DFT results

an adatom of Ni on free-standing monolayer MoS2 (2H) under 2% biaxial tension by rev-vdW-DF2 => stable defect charge q (E_F = midgap) 0.00 e